Computed values

DFT-r2SCAN run on Heusler LiAg2In (space group Fm-3m) finished: absorption cross section per unit volume of a small sphere in water from 400 to 700 nm = 30 μm²/μm³, absorption cross section per unit volume of a small sphere in water from 700 to 1350 nm = 0.96 μm²/μm³
DFT-r2SCAN run on tetragonal SrNi₂Sb₂ (space group P4/nmm) finished: absorption cross section per unit volume of a small sphere in water from 400 to 700 nm = 23 μm²/μm³, absorption cross section per unit volume of a small sphere in water from 700 to 1350 nm = 9.2 μm²/μm³
DFT-r2SCAN run on rhombohedral Ca₃LaIn₄ (space group R3̄m) finished: absorption cross section per unit volume of a small sphere in water from 400 to 700 nm = 19 μm²/μm³, absorption cross section per unit volume of a small sphere in water from 700 to 1350 nm = 6.4 μm²/μm³
DFT-r2SCAN run on trigonal AcAlIO₆ (space group P312) finished: absorption cross section per unit volume of a small sphere in water from 400 to 700 nm = 0.22 μm²/μm³, absorption cross section per unit volume of a small sphere in water from 700 to 1350 nm = 0.03 μm²/μm³
DFT-r2SCAN run on Zr4Bi2Sb (space group I-42d) finished: absorption cross section per unit volume of a small sphere in water from 400 to 700 nm = 15 μm²/μm³, absorption cross section per unit volume of a small sphere in water from 700 to 1350 nm = 6.5 μm²/μm³
DFT-r2SCAN run on tetragonal ordered Cu₇In₀.₅Ga₀.₅ (space group P4/mmm) finished: absorption cross section per unit volume of a small sphere in water from 400 to 700 nm = 27 μm²/μm³, absorption cross section per unit volume of a small sphere in water from 700 to 1350 nm = 0.95 μm²/μm³
DFT-r2SCAN run on tetragonal TaV₂AuN (space group P4/mmm) finished: absorption cross section per unit volume of a small sphere in water from 400 to 700 nm = 12 μm²/μm³, absorption cross section per unit volume of a small sphere in water from 700 to 1350 nm = 4.1 μm²/μm³
DFT-r2SCAN run on tetragonal Ba₂Cu₄GaGe₃ (space group P4̄m2) finished: absorption cross section per unit volume of a small sphere in water from 400 to 700 nm = 25 μm²/μm³, absorption cross section per unit volume of a small sphere in water from 700 to 1350 nm = 6.3 μm²/μm³
DFT-r2SCAN run on ZrNbCo (space group Fmmm) finished: absorption cross section per unit volume of a small sphere in water from 400 to 700 nm = 11 μm²/μm³, absorption cross section per unit volume of a small sphere in water from 700 to 1350 nm = 3.4 μm²/μm³
DFT-r2SCAN run on tetragonal YPtCuSn₂ (space group I4̄m2) finished: absorption cross section per unit volume of a small sphere in water from 400 to 700 nm = 17 μm²/μm³, absorption cross section per unit volume of a small sphere in water from 700 to 1350 nm = 7.5 μm²/μm³
DFT-r2SCAN run on Y2Ti2Ge2N (space group I4/mmm) finished: absorption cross section per unit volume of a small sphere in water from 400 to 700 nm = 16 μm²/μm³, absorption cross section per unit volume of a small sphere in water from 700 to 1350 nm = 5.6 μm²/μm³
DFT-r2SCAN run on BaMg2 (space group P63/mmc) finished: absorption cross section per unit volume of a small sphere in water from 400 to 700 nm = 29 μm²/μm³, absorption cross section per unit volume of a small sphere in water from 700 to 1350 nm = 4.7 μm²/μm³
DFT-r2SCAN run on trigonal Pt₃Zn₂Ga (space group P3̄m1) finished: absorption cross section per unit volume of a small sphere in water from 400 to 700 nm = 27 μm²/μm³, absorption cross section per unit volume of a small sphere in water from 700 to 1350 nm = 4.2 μm²/μm³
DFT-r2SCAN run on Sc2Pd3Zn (space group P-3m1) finished: absorption cross section per unit volume of a small sphere in water from 400 to 700 nm = 28 μm²/μm³, absorption cross section per unit volume of a small sphere in water from 700 to 1350 nm = 4.9 μm²/μm³
DFT-r2SCAN run on orthorhombic BaPdGe₃ (space group Cmcm) finished: absorption cross section per unit volume of a small sphere in water from 400 to 700 nm = 18 μm²/μm³, absorption cross section per unit volume of a small sphere in water from 700 to 1350 nm = 4.7 μm²/μm³
DFT-r2SCAN run on L10 PdCd finished: absorption cross section per unit volume of a small sphere in water from 400 to 700 nm = 28 μm²/μm³, absorption cross section per unit volume of a small sphere in water from 700 to 1350 nm = 4.9 μm²/μm³
DFT-r2SCAN run on Mg4Pt2InGa (space group P-6m2) finished: absorption cross section per unit volume of a small sphere in water from 400 to 700 nm = 20 μm²/μm³, absorption cross section per unit volume of a small sphere in water from 700 to 1350 nm = 6.4 μm²/μm³
DFT-r2SCAN run on orthorhombic V₃W₂Mo₃ (space group Immm) finished: absorption cross section per unit volume of a small sphere in water from 400 to 700 nm = 10 μm²/μm³, absorption cross section per unit volume of a small sphere in water from 700 to 1350 nm = 3.8 μm²/μm³
DFT-r2SCAN run on CrCuGa2 (space group P4/mmm) finished: absorption cross section per unit volume of a small sphere in water from 400 to 700 nm = 11 μm²/μm³, absorption cross section per unit volume of a small sphere in water from 700 to 1350 nm = 4.4 μm²/μm³
DFT-r2SCAN run on tetragonal Ca₂Ir₃ZnGe₄ (space group P4̄m2) finished: absorption cross section per unit volume of a small sphere in water from 400 to 700 nm = 26 μm²/μm³, absorption cross section per unit volume of a small sphere in water from 700 to 1350 nm = 4.3 μm²/μm³
DFT-r2SCAN run on tetragonal Mg₂Cu₆P₅ (space group I4/mmm) finished: absorption cross section per unit volume of a small sphere in water from 400 to 700 nm = 7.7 μm²/μm³, absorption cross section per unit volume of a small sphere in water from 700 to 1350 nm = 8.9 μm²/μm³
r2SCAN+rVV10 run on tetragonal Au₂InGeTe₄ (space group I4̄) finished: absorption cross section per unit volume of a small sphere in water from 400 to 700 nm = 12 μm²/μm³, absorption cross section per unit volume of a small sphere in water from 700 to 1350 nm = 4.4 μm²/μm³
DFT-r2SCAN run on orthorhombic LaPdSn₃ (space group Cmmm) finished: absorption cross section per unit volume of a small sphere in water from 400 to 700 nm = 15 μm²/μm³, absorption cross section per unit volume of a small sphere in water from 700 to 1350 nm = 4.5 μm²/μm³
DFT-r2SCAN run on orthorhombic Ba₂Pd₈P (space group Amm2) finished: absorption cross section per unit volume of a small sphere in water from 400 to 700 nm = 18 μm²/μm³, absorption cross section per unit volume of a small sphere in water from 700 to 1350 nm = 5.7 μm²/μm³
r2SCAN+U run on cubic Li₄CeCu₃F₁₂ (space group Im3̄) finished: absorption cross section per unit volume of a small sphere in water from 400 to 700 nm = 0.24 μm²/μm³, absorption cross section per unit volume of a small sphere in water from 700 to 1350 nm = 0.03 μm²/μm³
DFT-r2SCAN run on BaPdGeSi2 (space group I4mm) finished: absorption cross section per unit volume of a small sphere in water from 400 to 700 nm = 14 μm²/μm³, absorption cross section per unit volume of a small sphere in water from 700 to 1350 nm = 6.2 μm²/μm³
DFT-r2SCAN run on Sr2Rh (space group Pnma) finished: absorption cross section per unit volume of a small sphere in water from 400 to 700 nm = 21 μm²/μm³, absorption cross section per unit volume of a small sphere in water from 700 to 1350 nm = 5.8 μm²/μm³
DFT-r2SCAN run on orthorhombic Ca₅Pt₂Ag₂ (space group Cmce) finished: absorption cross section per unit volume of a small sphere in water from 400 to 700 nm = 32 μm²/μm³, absorption cross section per unit volume of a small sphere in water from 700 to 1350 nm = 7.4 μm²/μm³
r2SCAN+rVV10 run on monoclinic SnSbSe₄ (space group P2/m) finished: absorption cross section per unit volume of a small sphere in water from 400 to 700 nm = 6.0 μm²/μm³, absorption cross section per unit volume of a small sphere in water from 700 to 1350 nm = 4.3 μm²/μm³
DFT-r2SCAN run on hexagonal Y₂Ni₃Al (space group P6₃/mmc) finished: absorption cross section per unit volume of a small sphere in water from 400 to 700 nm = 16 μm²/μm³, absorption cross section per unit volume of a small sphere in water from 700 to 1350 nm = 4.7 μm²/μm³
DFT-r2SCAN run on Hf4O (space group Cmce) finished: absorption cross section per unit volume of a small sphere in water from 400 to 700 nm = 13 μm²/μm³, absorption cross section per unit volume of a small sphere in water from 700 to 1350 nm = 4.8 μm²/μm³
r2SCAN+U run on Sr2MnPtO6 (space group I4/m) finished: absorption cross section per unit volume of a small sphere in water from 400 to 700 nm = 16 μm²/μm³, absorption cross section per unit volume of a small sphere in water from 700 to 1350 nm = 13 μm²/μm³